Calculated properties

DD-r2SCANH gives Al2 B1 P3 in #44 a calculated Eg^dir of 1.961 eV.